Calculated properties

Task: estimate the PET-OMat-S (machine-learned potential) result for the RbCo3O6 (0 1 0) surface (C2/m) (8.4-Å-thick slab).
Answer: surface energy 0.90 J/m2

Q: What does DFT-r2SCAN give for the MgLa2Cu2 (1 0 1) surface (P4/mbm) (3.5-Å-thick slab)?
A: The surface energy is 1.08 J/m2.

Q: What does MACE-MPA-0 (machine-learned potential) give for the BaAuIn3 (1 0 0) surface (I4mm) (7.1-Å-thick slab)?
A: The surface energy is 0.52 J/m2.

Task: estimate the WC result for the W5Mo3 (1 1 0) surface (P4/mmm) (11.1-Å-thick slab) (remark: doubtful: it includes the strain energy of another functional's geometry).
Answer: surface energy 3.54 J/m2

Task: estimate the DFT-HSE06 result for the Ti6NO (10-10) surface (P-31c) (8.9-Å-thick slab) (remark: doubtful: it includes the strain energy of another functional's geometry).
Answer: surface energy 2.19 J/m2

Task: estimate the SG4 result for the (010) surface of Pd3Ge (Pnma) (11.6 Å film) (remark: doubtful: it includes the strain energy of another functional's geometry).
Answer: surface energy 1.85 J/m2

Q: What does TM give for the (100) surface of MgRu2Sn2 (P4/mbm) (7.4 Å film) (remark: doubtful: it includes the strain energy of another functional's geometry)?
A: The surface energy is 2.11 J/m2.

Q: What does PET-MAD-S 1.6 (machine-learned potential) give for the Hf3P (0 1 0) surface (Cmcm) (5.1-Å-thick slab)?
A: The surface energy is 2.08 J/m2.

Q: What does vdW-DF-C09 give for the HfPt2Si2 (1 0 0) surface (I4/mmm) (5.9-Å-thick slab) (remark: doubtful: it includes the strain energy of another functional's geometry)?
A: The surface energy is 1.87 J/m2.

Q: What does DFT-r2SCAN give for the Ta3Nb2Au (1 1 0) surface (P4/mmm) (9.4-Å-thick slab)?
A: The surface energy is 2.30 J/m2.

Q: What does DFT (LDA) give for the FeCo2Ni2 (11-20) surface (R3m) (3.7-Å-thick slab) (remark: doubtful: it includes the strain energy of another functional's geometry)?
A: The surface energy is 3.26 J/m2.

Q: What does DFT-HSE06 give for the WMo2O6 (1 0 0) surface (P4_2/mnm) (7.4-Å-thick slab) (remark: doubtful: it includes the strain energy of another functional's geometry)?
A: The surface energy is 1.38 J/m2.

Task: estimate the DFT-PBEsol result for the (0 0 1) surface of lanthanum orthoantimonate (LaSbO4) (C2/c) (6.1-Å-thick slab).
Answer: surface energy 1.06 J/m2

Task: estimate the DFT-HSE06 result for the (10-10) surface of NbTi2C3 (P-3m1) (8.0 Å film) (remark: doubtful: it includes the strain energy of another functional's geometry).
Answer: surface energy 3.93 J/m2

Q: What does DFT-PBEsol give for the MgHgS2 (0 1 0) surface (Cm) (5.7-Å-thick slab)?
A: The surface energy is 0.37 J/m2.

Task: estimate the DFT-HSE06 result for the Ta3WC3 (11-20) surface (R3m) (6.1-Å-thick slab) (remark: doubtful: it includes the strain energy of another functional's geometry).
Answer: surface energy 3.52 J/m2